Computed values

## clean (001) surface of C54-TiSi2, reaction C4H10O3P* + H2O → BuPO3H2 + OH* at a full inhibitor layer of butylphosphonic acid (bound by BuPO3H2 → PC4H10O3* + H*; 3.8 per nm²), surface cell area 1.57 nm², p = 10 Pa
transition-state theory on optB88-vdW//r2SCAN+rVV10 results
remark: r2SCAN+rVV10 missed its lab check on layers' densities and losses; the slab has a lower form
−k_B d ln k_des/d(1/T) of the gaseous product at 250 °C: 2.92 eV
log10 of the rate coefficient for desorption of the gaseous product in s⁻¹ at 250 °C: -7.3

## amorphous Si3N4 with 4.3 NH2 and 4.3 NH per nm², carrying the product of N-H* + Ru(EtCp)(NC4H4) → N-Ru(EtCp)* + pyrrole, reaction Ru(EtCp)* + H2 → RuH(EtCp)* + H* (with that H on an atom that held the fragment), in-plane cell area 1.16 nm²
ωB97M-V//r2SCAN+rVV10 results
remark: not checked against measurements; its edge-sharing tetrahedra may be unusually reactive; one patch of a glass that a learned potential made; the precursor's own reaction is doubtful; the slab has a lower form
final-state energy with products adsorbed, relative to reactants at infinite separation: -0.41 eV

## bare Mo(110), reaction [C5H7O2]* + MoF6 → F* + [C5H7O2]MoF5* at a full inhibitor layer of acetylacetone (enol) (bound by Hacac → C5H7O2* + ½ H2; 3.3 per nm²), 1.54 nm² cell, gas at 10 Pa
transition-state theory on optB88-vdW//r2SCAN+rVV10 results
remark: not checked against measurements; each molecule is taken to wait as the bound ion; the adsorbed precursor is ionized, so this holds only at about one per cell; the product can fall back, so it assumes a further step that takes 1 s; with estimated vibrations
log₁₀ of the net reaction rate per surface site (s⁻¹) at 250 °C, side reactions ignored: -15.4
log₁₀ of the net reaction rate per surface site (s⁻¹) at 400 °C, side reactions ignored: -9.8
log₁₀ of the net reaction rate per surface site (s⁻¹) at 550 °C, side reactions ignored: -8.4

## clean Ru(0001) surface, reaction SiH(NMe2)3 → Si(NMe2)3* + H* (SiH(NMe2)3 = tris(dimethylamino)silane) at a full inhibitor layer of butanethiol (bound by BuSH → C4H9S* + ½ H2; 5.7 per nm²), less one molecule per cell,, in-plane cell area 1.57 nm²
optB88-vdW//r2SCAN+rVV10 results
remark: not checked against measurements
final-state energy with products adsorbed, relative to reactants at infinite separation: 1.50 eV

## bare Ta(110), bis(ethylcyclopentadienyl)ruthenium adsorbed on a full inhibitor layer of aniline (bound by aniline → C6H6N* + ½ H2; 2.4 per nm²), less one molecule per cell,, 1.23 nm² cell
optB88-vdW//r2SCAN+rVV10 results
remark: not checked against measurements
adsorption energy for molecular (undissociated) adsorption, negative if favourable: -2.18 eV

## amorphous MoO3 with 4.1 OH per nm² (a model of molybdenum's native oxide), reaction Mo(C6H6)2 → C12H11Mo* + H* (by C-H scission, and then H2O leaves to the gas, taking the surface's OH with it), 1.46 nm² cell
r2SCAN+rVV10 results
remark: not checked against measurements; a structure isn't fully relaxed; one patch of a glass that a learned potential made; other bonds change too
reaction energy between isolated reactants and isolated products, surface annealed: -0.89 eV

## bare Pt(111), reaction Ru(tmm)(CO)3 → C7H5O3Ru* + H* (by C-H scission; Ru(tmm)(CO)3 = tricarbonyl(trimethylenemethane)ruthenium) at a full inhibitor layer of pyridine (bound by pyridine → C5H4N* + ½ H2; 4.2 per nm²), less one molecule per cell,, 1.67 nm² cell
r2SCAN+rVV10 results
remark: not checked against measurements; the inhibitors move aside, over an unknown barrier
final-state energy with products adsorbed, relative to reactants at infinite separation: -1.82 eV

## AlN(0001), with NH2 on three in four of the top Al atoms and NH3 on the rest, carrying the product of N-H* + MoOCl4 → N-MoOCl3* + HCl, reaction MoOCl3* + H2 → MoHCl3(OH)*, 1.00 nm² cell, gas at 10 Pa
transition-state theory on rev-vdW-DF2//r2SCAN+rVV10 results
remark: not checked against measurements; the polar slab has an unscreened field; the precursor's own reaction is doubtful; the product can fall back, so it assumes a further step that takes 1 s; with estimated vibrations
log₁₀ of the net reaction rate per surface site (s⁻¹) at 150 °C, side reactions ignored: -18.9
log₁₀ of the net reaction rate per surface site (s⁻¹) at 250 °C, side reactions ignored: -17.0
log₁₀ of the net reaction rate per surface site (s⁻¹) at 350 °C, side reactions ignored: -16.1
log₁₀ of the net reaction rate per surface site (s⁻¹) at 450 °C, side reactions ignored: -15.4

## H-passivated Ge(100)-2×1 with each dimer atom bonded to one H, Si2H6 adsorbed, in-plane cell area 1.28 nm²
rev-vdW-DF2//r2SCAN+rVV10 results
remark: not checked against measurements
adsorption energy for molecular (undissociated) adsorption, negative if favourable: -0.34 eV

## a-HfO2 slab with 6.7 surface OH per nm², trichloro(cyclopentadienyl)hafnium adsorbed on a full inhibitor layer of acetylacetone (enol) (bound by Hacac + OH* → C5H7O2* + H2O; 3.3 per nm²), less one molecule per cell,, in-plane cell area 1.19 nm²
transition-state theory on HSE06-D3(BJ)//r2SCAN+rVV10 results
remark: not checked against measurements; one patch of a glass that a learned potential made; with estimated vibrations
log10 of the molecular desorption rate constant in s⁻¹ at 150 °C: 11.3
log10 of the molecular desorption rate constant in s⁻¹ at 250 °C: 12.6

## a-InGaZnO4 slab with 6.9 surface OH per nm², reaction O-H* + Hf(OtBu)4 → O-Hf(OtBu)3* + tBuOH (Hf(OtBu)4 = tetrakis(tert-butoxo)hafnium), in-plane cell area 2.33 nm²
r2SCAN+rVV10 results
remark: one patch of a glass that a learned potential made; the slab has a lower form
Bader net atomic charge of the reacting H at the saddle point: 0.63 e
Bader net atomic charge of the reacting Hf at the saddle point: 2.70 e

## amorphous WO3 with 4.1 OH per nm² (a model of tungsten's native oxide), carrying the product of O-H* + Mo(cht)(CO)3 → O-Mo(CO)3(cht·H)*, reaction Mo(CO)3(cht·H)* + H2 → MoH(CO)3(cht·H)* + H* (with that H on an atom that held the fragment), 1.46 nm² cell, gas at 10 Pa
transition-state theory on HSE06-D3(BJ)//r2SCAN+rVV10 results
remark: not checked against measurements; a by-product's leaving isn't counted; a lower path may exist; a product has no bond to the surface, and might desorb; an unconfirmed saddle; one patch of a glass that a learned potential made; other bonds change too; the precursor's own reaction is doubtful; the product can fall back, so it assumes a further step that takes 1 s; with estimated vibrations
log₁₀ of the net reaction rate per surface site (s⁻¹) at 150 °C, side reactions ignored: -11.0
log₁₀ of the net reaction rate per surface site (s⁻¹) at 250 °C, side reactions ignored: -11.0
log₁₀ of the net reaction rate per surface site (s⁻¹) at 350 °C, side reactions ignored: -11.1
log₁₀ of the net reaction rate per surface site (s⁻¹) at 450 °C, side reactions ignored: -11.2